Simulation summary

compound; space group; method; remark; result; lab value
CaGeO3; R-3; HSE06; -; "theoretical smallest valence-to-conduction band separation at the same k-point 6.11 eV; theoretical band gap with SOC 5.74 eV"; -
monoclinic As₂Se₃; P2₁/c; HSE06; -; theoretical smallest valence-to-conduction band separation at the same k-point 2.25 eV; As2Se3 (phase not stated): smallest direct gap = 2.2 eV (single crystal, optical absorption and photoconduction)
CaTiGeO₅; C2/c; HSE06+D3; -; "theoretical smallest valence-to-conduction band separation at the same k-point 4.62 eV; theoretical band gap with SOC 4.60 eV; D_calc 4.24 g/cm³; ΔE vs. competing phases -1 meV/atom"; -
HgZnSn₂P₄; I4̄2m; HSE06; -; theoretical smallest valence-to-conduction band separation at the same k-point 0.82 eV; -
HfGeTe₄; Pmn2₁; HSE06; -; theoretical smallest valence-to-conduction band separation at the same k-point 0.93 eV; -
Lu2ZnS4; P63mc; r2SCAN; -; "theoretical smallest valence-to-conduction band separation at the same k-point 1.51 eV; theoretical band gap with SOC 1.47 eV"; Lu2ZnS4 (olivine type, Pnma): band gap = 3.7 eV
Sb₂TeSe₂; R3̄m; HSE06+D3; -; "theoretical smallest valence-to-conduction band separation at the same k-point 0.52 eV; theoretical band gap with SOC 0.20 eV; D_calc 6.53 g/cm³; ΔE vs. competing phases 46 meV/atom"; -
CsCd₂InTe₄; P3₁21; HSE06; -; "theoretical smallest valence-to-conduction band separation at the same k-point 1.32 eV; D_calc 5.23 g/cm³; ΔE vs. competing phases 68 meV/atom"; -
Na2InAlTe4; I-4; r²SCAN+rVV10; -; theoretical smallest valence-to-conduction band separation at the same k-point 2.20 eV; -
Rb2HgZn2GeTe6; C2/c; HSE06; -; theoretical smallest valence-to-conduction band separation at the same k-point 1.27 eV; -
AuAsTe; C2/c; HSE06; -; theoretical smallest valence-to-conduction band separation at the same k-point 0.86 eV; -
Li₃Nd₂BiTe₂O₁₂; I4₁/acd; HSE06; 4f levels left out; theoretical smallest valence-to-conduction band separation at the same k-point 4.54 eV; -
BHS; P6₃mc; HSE06+D3; -; "theoretical smallest valence-to-conduction band separation at the same k-point 5.55 eV; D_calc 2.00 g/cm³; ΔE vs. competing phases 35 meV/atom"; -
Ru₂ZrGe; Fm3̄m; r²SCAN+rVV10; -; theoretical smallest valence-to-conduction band separation at the same k-point 0.23 eV; -
Cs₂BeTiO₄; F4̄3m; PBE0; -; "theoretical smallest valence-to-conduction band separation at the same k-point 7.16 eV; D_calc 4.95 g/cm³; ΔE vs. competing phases 65 meV/atom"; -
ScInSe₂; R3̄m; HSE06; -; theoretical smallest valence-to-conduction band separation at the same k-point 1.46 eV; -
NaGa4Al7O16; P63/mmc; r2SCAN; -; theoretical smallest valence-to-conduction band separation at the same k-point 3.81 eV; -
Na₄WO₅; P2₁/c; HSE06; -; theoretical smallest valence-to-conduction band separation at the same k-point 5.16 eV; -
Ga16W2O24Se3S; Pm; HSE06+D3; -; "theoretical smallest valence-to-conduction band separation at the same k-point 2.13 eV; D_calc 6.68 g/cm³"; -
KZnGaSi3As2Se; P3m1; HSE06; -; theoretical smallest valence-to-conduction band separation at the same k-point 0.22 eV; -
PbCu₂SiS₄; P3₁21; HSE06; -; "theoretical smallest valence-to-conduction band separation at the same k-point 2.65 eV; theoretical band gap with SOC 1.50 eV; D_calc 4.99 g/cm³; ΔE vs. competing phases -14 meV/atom"; PbCu2SiS4 (α, trigonal): band gap = 1.69 eV, density = 5.0664 g/cm³ (calculated from X-ray cell)
Ca₄LaBiTa₂O₁₂; P1; HSE06; -; theoretical smallest valence-to-conduction band separation at the same k-point 5.02 eV; -
LaY(BO3)2; Pmn21; HSE06; -; "theoretical smallest valence-to-conduction band separation at the same k-point 6.52 eV; D_calc 4.97 g/cm³; ΔE vs. competing phases 53 meV/atom"; -
NdTiTaO₆; C2; r²SCANh; 4f levels left out; theoretical smallest valence-to-conduction band separation at the same k-point 4.99 eV; -